First-principles data

Calculations on Cu2HgSiSe2S2 (C2) with r2SCAN yield an elastic constant C46 of -1.6 GPa.
Calculations on cubic NiGaCr4S8 (F-43m) with r2SCAN and PBEsol+U yield an elastic constant C11 of 155 GPa, an elastic constant C12 of 63.0 GPa and an elastic constant C44 of 52.3 GPa.
Calculations on wurtzstannite Cu2CdGeS4 with r2SCAN yield an elastic constant C44 of 24.8 GPa, an elastic constant C55 of 25.7 GPa and an elastic constant C66 of 27.2 GPa.
Calculations on tetragonal ordered Cd0.2Zn0.8O (I-4m2) with r2SCAN yield an elastic constant C11 of 204 GPa, an elastic constant C12 of 85.4 GPa, an elastic constant C13 of 130 GPa, an elastic constant C33 of 167 GPa, an elastic constant C44 of 45.6 GPa and an elastic constant C66 of 16.8 GPa.